Simulation summary

Formula	System	Functional	Minimum B-Ir internuclear distance [Å]	net Bader charge of the B solute atom [e]	Segregation-induced normal expansion of the grain boundary, relative to the undecorated boundary [Å]
boron impurity at the Σ5 (210)[001] symmetric tilt boundary in fcc iridium	interstitial, 3.03 solute atoms per nm²	DFT (r2SCAN)	2.09	0.35	0.17